PBE+D3(BJ) predicts that As substituting for Te (site 2 of 2) in Ga2TeSe [P3m1] (1 in 8) (remark: doubtful) has a total spin moment per cell of 0.187 μ_B and a maximum spin magnetic moment on a single atom of 0.023 μ_B.